Crystal & Symmetry & Case & Theory & Remark & Electron band mass [m₀] \\
\hline
1T-platinum disulphide & - & sheared by +2.25% between the [11-20] and [0001] axes & TASK & doubtful & 0.35 \\
C6H4ClNO & P21, No. 4 & ε_biax = +2% in the (100) plane, all other strains zero & rVV10 & doubtful & 2.84 \\
strontium iridium hydride Sr2IrH5 & I4mm, No. 107 & - & DFT (LDA) & - & 0.58 \\
KB2SbO6 & R-3 & - & DFT-PBEsol & - & 0.84 \\
C3IN & P21/m, No. 11 & keeping the C3BrN lattice & DFT-r2SCAN & - & 0.72 \\
Hf3Si5C8 & P3m1, No. 156 & - & MGGAC & - & 1.06 \\
As2S2Se & R-3m, No. 166 & ε_biax = +1.5% in the (0001) plane, all other strains zero & SOGGA & - & 0.16 \\
Rb5RhSeO2 & P4/mmm, No. 123 & - & BEEF-vdW & doubtful & 4.85 \\
cesium magnesium silicide Cs2MgSi & Cmcm, No. 63 & - & DFT (LDA) & doubtful: the gap is so narrow that the bands may be inverted & 0.33 \\
copper cadmium gallium sulfide CuCd2GaS4 & I-42m, No. 121 & under uniaxial strain of -0.5% in the [001] direction & DFT-HSE06 & - & 0.18 \\
zirconium platinum selenide ZrPt2Se6 & C2/m, No. 12 & (001) biaxial strain, ε = -1.2% & HSE06+D3 & doubtful & 0.54 \\
MgY2SiSe6 & R-3 & - & vdW-DF-cx & - & 0.25 \\